DFT results

Crystal & System & Theory & Remark & Result \\
\hline
a-In–Ga–Zn–O with cation ratio In:Ga:Zn = 3:2:1 & O atom (bonded to 2 In and 1 Ga; 3.00 Å from the defect) at an O vacancy holding one H (charge +1; as H on metal; the missing O was bonded to 3 In and 1 Ga; nearest metals In at 2.1 Å, In at 2.3 Å, In at 2.3 Å, Ga at 2.4 Å and Ga at 3.7 Å) & r²SCAN & not checked against measurements; a learned potential made the glass; without the cell's charged background, about 0.2 eV higher per unit of positive charge; with the core hole its sign may differ & initial-state O 1s core-level binding energy shift relative to the O average in the defect-free film -0.21 eV; change in the atom's initial-state O 1s binding energy on introducing the defect 0.10 eV \\
a-In–Ga–Zn–O with cation ratio In:Ga:Zn = 5:1:6 & O atom (bonded to 3 In and 1 Zn; 3.68 Å from the defect) at an O vacancy (charge 0; the missing O was bonded to 3 In; nearest metals In at 1.5 Å, In at 2.2 Å, In at 2.6 Å, In at 3.5 Å and Zn at 3.5 Å) & r²SCAN & not checked against measurements; a learned potential made the glass; includes a lasting rearrangement of the glass; with the core hole its sign may differ & initial-state O 1s core-level binding energy shift relative to the O average in the defect-free film -0.27 eV; change in the atom's initial-state O 1s binding energy on introducing the defect 0.04 eV \\
amorphous gallium-zinc oxide (1:2 Ga:Zn) & O atom (bonded to 1 Ga and 3 Zn; 2.70 Å from the defect) at interstitial H (charge -1; as H on metal; nearest metals Zn at 1.6 Å, Zn at 2.0 Å, Zn at 2.7 Å, Zn at 2.9 Å and Zn at 3.0 Å) & r²SCAN & not checked against measurements; a learned potential made the glass; usually not the lowest form at this charge; includes a lasting rearrangement of the glass; without the cell's charged background, about 0.2 eV higher per unit of positive charge; with the core hole its sign may differ & initial-state O 1s core-level binding energy shift relative to the O average in the defect-free film 0.17 eV; change in the atom's initial-state O 1s binding energy on introducing the defect -0.14 eV \\
a-In–Ga–Zn–O with cation ratio In:Ga:Zn = 10:1:1 & O atom (bonded to 3 In; to 4 In without the defect; 3.11 Å from the defect) at interstitial H (charge +1; as a hydroxyl; nearest metals In at 2.7 Å, In at 2.7 Å, In at 2.9 Å, Zn at 3.1 Å and In at 3.1 Å) & r²SCAN & not checked against measurements; a learned potential made the glass; without the cell's charged background, about 0.2 eV higher per unit of positive charge; with the core hole its sign may differ & initial-state O 1s core-level binding energy shift relative to the O average in the defect-free film -0.15 eV; change in the atom's initial-state O 1s binding energy on introducing the defect -0.22 eV \\
amorphous gallium-zinc oxide (1:1 Ga:Zn) & O atom (bonded to 3 Ga; 3.29 Å from the defect) at interstitial H (charge -1; as a hydroxyl; nearest metals Zn at 2.4 Å, Ga at 2.4 Å, Zn at 2.4 Å, Zn at 2.6 Å and Ga at 3.2 Å) & r²SCAN & not checked against measurements; a learned potential made the glass; metals trap two of the electrons; includes a lasting rearrangement of the glass; without the cell's charged background, about 0.2 eV higher per unit of positive charge; with the core hole its sign may differ & initial-state O 1s core-level binding energy shift relative to the O average in the defect-free film 0.34 eV; change in the atom's initial-state O 1s binding energy on introducing the defect -0.45 eV \\
a-In–Ga–Zn–O with cation ratio In:Ga:Zn = 2:3:1 & O atom (bonded to 2 In and 2 Ga; 2.63 Å from the defect) at an O vacancy holding one H (charge -1; as H on metal; the missing O was bonded to 2 In and 2 Ga; nearest metals Ga at 1.8 Å, In at 2.4 Å, Ga at 2.5 Å, In at 3.1 Å and In at 3.3 Å) & r²SCAN & not checked against measurements; a learned potential made the glass; it may ionize in a larger cell; metals trap two of the electrons, and in HSE06 such forms are almost never as stable as charge +1; without the cell's charged background, about 0.2 eV higher per unit of positive charge; with the core hole its sign may differ & initial-state O 1s core-level binding energy shift relative to the O average in the defect-free film 0.22 eV; change in the atom's initial-state O 1s binding energy on introducing the defect -0.09 eV \\
amorphous indium-gallium oxide (2:1 In:Ga) & O atom (bonded to 4 In; 3.97 Å from the defect) at interstitial H (charge +1; as a hydroxyl; nearest metals In at 2.5 Å, In at 2.7 Å, In at 2.7 Å, In at 2.8 Å and In at 2.9 Å) & r²SCAN & not checked against measurements; a learned potential made the glass; without the cell's charged background, about 0.2 eV higher per unit of positive charge; with the core hole its sign may differ & initial-state O 1s core-level binding energy shift relative to the O average in the defect-free film 0.23 eV; change in the atom's initial-state O 1s binding energy on introducing the defect 0.09 eV \\
a-In–Ga–Zn–O with cation ratio In:Ga:Zn = 2:1:3 & O atom (bonded to 2 In and 2 Zn; 2.86 Å from the defect) at an O vacancy (charge +2; the missing O was bonded to 2 In and 1 Zn; nearest metals Zn at 2.4 Å, Zn at 2.6 Å, In at 2.7 Å, In at 3.0 Å and In at 3.1 Å) & r²SCAN & not checked against measurements; a learned potential made the glass; without the cell's charged background, about 0.2 eV higher per unit of positive charge; with the core hole its sign may differ & initial-state O 1s core-level binding energy shift relative to the O average in the defect-free film 0.59 eV; change in the atom's initial-state O 1s binding energy on introducing the defect 0.25 eV \\
amorphous indium-gallium oxide (1:2 In:Ga) & O atom (bonded to 1 In and 2 Ga; 2.48 Å from the defect) at an O vacancy holding one H (charge +1; as H on metal; the missing O was bonded to 1 In and 3 Ga; nearest metals Ga at 1.9 Å, Ga at 1.9 Å, Ga at 2.2 Å, In at 2.3 Å and Ga at 3.4 Å) & r²SCAN & not checked against measurements; a learned potential made the glass; without the cell's charged background, about 0.2 eV higher per unit of positive charge; with the core hole its sign may differ & initial-state O 1s core-level binding energy shift relative to the O average in the defect-free film 0.33 eV; change in the atom's initial-state O 1s binding energy on introducing the defect 0.52 eV \\
a-In–Ga–Zn–O with cation ratio In:Ga:Zn = 3:1:1 & O atom (bonded to 2 In, 1 Ga and 1 Zn; 3.16 Å from the defect) at an O vacancy (charge +2; the missing O was bonded to 2 In and 2 Zn; nearest metals Zn at 2.2 Å, In at 2.5 Å, Zn at 2.6 Å, In at 2.7 Å and Zn at 3.6 Å) & r²SCAN & not checked against measurements; a learned potential made the glass; without the cell's charged background, about 0.2 eV higher per unit of positive charge; with the core hole its sign may differ & initial-state O 1s core-level binding energy shift relative to the O average in the defect-free film 0.39 eV; change in the atom's initial-state O 1s binding energy on introducing the defect 0.14 eV \\
amorphous In-Zn oxide (In:Zn = 1:3) & O atom (bonded to 4 Zn; 3.08 Å from the defect) at interstitial H (charge -1; as a hydroxyl; nearest metals Zn at 2.3 Å, Zn at 2.5 Å, Zn at 2.7 Å, In at 2.7 Å and In at 2.7 Å) & r²SCAN & not checked against measurements; a learned potential made the glass; it may ionize in a larger cell; metals trap two of the electrons, and in HSE06 such forms are almost never as stable as charge +1; without the cell's charged background, about 0.2 eV higher per unit of positive charge; with the core hole its sign may differ & initial-state O 1s core-level binding energy shift relative to the O average in the defect-free film 0.07 eV; change in the atom's initial-state O 1s binding energy on introducing the defect -0.29 eV \\
a-InGaZnO4 cooled at a rate of 3 × 10¹² K/s & O atom (bonded to 2 In, 1 Ga and 1 Zn; 2.70 Å from the defect) at an O vacancy with one H 2.4 Å away (charge -1; as H on metal; the missing O was bonded to 2 Ga and 1 Zn; the metals nearest to the vacant site are Zn at 1.4 Å, Ga at 1.4 Å, Ga at 2.0 Å, Zn at 3.4 Å and Zn at 3.7 Å) & r²SCAN & not checked against measurements; a learned potential made the glass; it may ionize in a larger cell; metals trap two of the electrons, and in HSE06 such forms are almost never as stable as charge +1; without the cell's charged background, about 0.2 eV higher per unit of positive charge; with the core hole its sign may differ & initial-state O 1s core-level binding energy shift relative to the O average in the defect-free film 0.01 eV; change in the atom's initial-state O 1s binding energy on introducing the defect -0.41 eV \\
amorphous indium-gallium oxide (1:1 In:Ga) & O atom (bonded to 3 In and 1 Ga; 3.44 Å from the defect) at interstitial H (charge +1; as a hydroxyl; nearest metals Ga at 2.4 Å, Ga at 2.5 Å, In at 2.6 Å, In at 2.6 Å and In at 2.7 Å) & r²SCAN & not checked against measurements; a learned potential made the glass; without the cell's charged background, about 0.2 eV higher per unit of positive charge; with the core hole its sign may differ & initial-state O 1s core-level binding energy shift relative to the O average in the defect-free film -0.26 eV; change in the atom's initial-state O 1s binding energy on introducing the defect 0.00 eV \\
amorphous indium-zinc oxide (1:1 In:Zn) & O atom (bonded to 4 In; to 3 In without the defect; 3.09 Å from the defect) at interstitial H (charge -1; as H on metal; nearest metals Zn at 1.7 Å, In at 1.9 Å, Zn at 2.9 Å, Zn at 3.3 Å and Zn at 3.4 Å) & r²SCAN & not checked against measurements; a learned potential made the glass; usually not the lowest form at this charge; includes a lasting rearrangement of the glass; without the cell's charged background, about 0.2 eV higher per unit of positive charge; with the core hole its sign may differ & initial-state O 1s core-level binding energy shift relative to the O average in the defect-free film 0.18 eV; change in the atom's initial-state O 1s binding energy on introducing the defect -0.03 eV \\
a-In–Ga–Zn–O with cation ratio In:Ga:Zn = 1:4:1 & O atom (bonded to 1 In, 1 Ga and 1 Zn; to 1 In, 2 Ga and 1 Zn without the defect; 3.88 Å from the defect) at interstitial H (charge -1; as H on metal; nearest metals In at 1.9 Å, In at 2.1 Å, Ga at 2.8 Å, In at 3.0 Å and Ga at 3.0 Å) & r²SCAN & not checked against measurements; a learned potential made the glass; usually not the lowest form at this charge; without the cell's charged background, about 0.2 eV higher per unit of positive charge; with the core hole its sign may differ & initial-state O 1s core-level binding energy shift relative to the O average in the defect-free film -0.36 eV; change in the atom's initial-state O 1s binding energy on introducing the defect -0.33 eV \\
amorphous indium-zinc oxide (1:2 In:Zn) & O atom (bonded to 3 In and 1 Zn; 3.95 Å from the defect) at interstitial H (charge +1; as a hydroxyl; nearest metals Zn at 2.5 Å, Zn at 2.5 Å, Zn at 2.7 Å, Zn at 2.7 Å and In at 2.8 Å) & r²SCAN & not checked against measurements; a learned potential made the glass; without the cell's charged background, about 0.2 eV higher per unit of positive charge; with the core hole its sign may differ & initial-state O 1s core-level binding energy shift relative to the O average in the defect-free film 0.45 eV; change in the atom's initial-state O 1s binding energy on introducing the defect 0.06 eV \\
amorphous indium-gallium oxide (1:5 In:Ga) & O atom (bonded to 3 Ga; 2.44 Å from the defect) at an O vacancy holding two H (charge +2; as one H on metal and a hydroxyl; the missing O was bonded to 3 Ga; nearest metals Ga at 1.9 Å, Ga at 1.9 Å, Ga at 3.1 Å, Ga at 3.8 Å and Ga at 3.9 Å) & r²SCAN & not checked against measurements; a learned potential made the glass; without the cell's charged background, about 0.2 eV higher per unit of positive charge; with the core hole its sign may differ & initial-state O 1s core-level binding energy shift relative to the O average in the defect-free film 0.90 eV; change in the atom's initial-state O 1s binding energy on introducing the defect 0.17 eV \\
amorphous Ga-Zn oxide (Ga:Zn = 2:1) & O atom (bonded to 3 Ga; 2.95 Å from the defect) at an O vacancy with one H 4.1 Å away (charge -1; as H on metal; the missing O was bonded to 2 Ga and 1 Zn; the metals nearest to the vacant site are Zn at 1.3 Å, Ga at 1.4 Å, Ga at 2.5 Å, Ga at 3.3 Å and Ga at 3.7 Å) & r²SCAN & not checked against measurements; a learned potential made the glass; metals trap two of the electrons; includes a lasting rearrangement of the glass; without the cell's charged background, about 0.2 eV higher per unit of positive charge; with the core hole its sign may differ & initial-state O 1s core-level binding energy shift relative to the O average in the defect-free film 0.25 eV; change in the atom's initial-state O 1s binding energy on introducing the defect -0.23 eV \\
amorphous gallium-zinc oxide (1:5 Ga:Zn) & O atom (bonded to 4 Zn; 3.09 Å from the defect) at interstitial H (charge -1; as H on metal; nearest metals Zn at 1.6 Å, Zn at 1.6 Å, Zn at 2.8 Å, Zn at 2.9 Å and Zn at 3.2 Å) & r²SCAN & not checked against measurements; a learned potential made the glass; usually not the lowest form at this charge; includes a lasting rearrangement of the glass; without the cell's charged background, about 0.2 eV higher per unit of positive charge; with the core hole its sign may differ & initial-state O 1s core-level binding energy shift relative to the O average in the defect-free film 0.43 eV; change in the atom's initial-state O 1s binding energy on introducing the defect 0.05 eV \\
a-In–Ga–Zn–O with cation ratio In:Ga:Zn = 1:1:4 & O atom (neighbours Zn at 1.90 Å (which has 4 O), Zn at 1.92 Å (4 O), Zn at 1.93 Å (4 O), In at 2.58 Å (6 O); 2.68 Å from the defect) at interstitial H (charge -1; as H on metal; nearest metals Zn at 1.7 Å, In at 2.0 Å, Zn at 2.8 Å, In at 3.3 Å and Zn at 3.4 Å) & r²SCAN & not checked against measurements; a learned potential made the glass; usually not the lowest form at this charge; without the cell's charged background, about 0.2 eV higher per unit of positive charge; with the core hole its sign may differ & initial-state O 1s core-level binding energy shift relative to the O average in the defect-free film -0.23 eV; change in the atom's initial-state O 1s binding energy on introducing the defect -0.40 eV \\
amorphous indium-zinc oxide (5:1 In:Zn) & O atom (bonded to 2 In and 1 Zn; to 3 In and 1 Zn without the defect; 2.89 Å from the defect) at an O vacancy holding two H (charge 0; as two H on metals; the missing O was bonded to 2 In and 1 Zn; nearest metals Zn at 2.0 Å, In at 2.2 Å, In at 2.5 Å, Zn at 2.7 Å and In at 3.5 Å) & r²SCAN & not checked against measurements; a learned potential made the glass; includes a lasting rearrangement of the glass; with the core hole its sign may differ & initial-state O 1s core-level binding energy shift relative to the O average in the defect-free film -0.60 eV; change in the atom's initial-state O 1s binding energy on introducing the defect -0.42 eV \\
amorphous Ga-Zn oxide (Ga:Zn = 5:1) & O atom (bonded to 3 Ga; 3.77 Å from the defect) at interstitial H (charge -1; as a hydroxyl; nearest metals Ga at 2.4 Å, Ga at 2.6 Å, Zn at 2.6 Å, Ga at 2.7 Å and Zn at 2.9 Å) & r²SCAN & not checked against measurements; a learned potential made the glass; metals trap two of the electrons; includes a lasting rearrangement of the glass; without the cell's charged background, about 0.2 eV higher per unit of positive charge; with the core hole its sign may differ & initial-state O 1s core-level binding energy shift relative to the O average in the defect-free film 0.20 eV; change in the atom's initial-state O 1s binding energy on introducing the defect 0.14 eV \\
amorphous indium-zinc oxide (1:5 In:Zn) & O atom (neighbours Zn at 1.95 Å (which has 4 O), Zn at 1.96 Å (4 O), Zn at 1.96 Å (4 O), Zn at 2.01 Å (4 O)), quenched sample no. 4, free of defects & r²SCAN & not checked against measurements; a learned potential made the glass & initial-state O 1s core-level binding energy shift relative to the O average in the defect-free film 0.16 eV \\
amorphous In-Ga-Zn oxide (In:Ga:Zn = 2:1:1) & O atom (bonded to 1 In and 2 Zn; 2.63 Å from the defect) at an O vacancy (charge 0; the missing O was bonded to 3 In and 1 Zn; nearest metals Zn at 1.5 Å, In at 2.1 Å, In at 2.1 Å, In at 2.6 Å and In at 3.5 Å) & r²SCAN & not checked against measurements; a learned potential made the glass; it may ionize in a larger cell; with the core hole its sign may differ & initial-state O 1s core-level binding energy shift relative to the O average in the defect-free film -0.15 eV; change in the atom's initial-state O 1s binding energy on introducing the defect 0.34 eV \\